## hexagonal RbPb₂AsBr₂ (P-6m2)
r²SCAN results
polycrystalline shear modulus in the Voigt-Reuss-Hill approximation: 13.23 GPa
VRH-averaged elastic modulus E: 34.53 GPa
elastic constant C11: 40.64 GPa
elastic constant C12: 23.17 GPa
elastic constant C13: 20.42 GPa

## monoclinic Ga₂Al₃N₂As₃ (Cm)
PET-OMat-S (machine-learned potential) results
polycrystalline shear modulus in the Voigt-Reuss-Hill approximation: 51.73 GPa
VRH-averaged elastic modulus E: 129.2 GPa
Poisson's ratio from the Hill-averaged bulk and shear moduli: 0.249
polycrystalline longitudinal elastic wave velocity v_l: 5.929 km s⁻¹
polycrystalline transverse sound velocity: 3.427 km s⁻¹
Debye temperature derived from elastic moduli: 433.5 K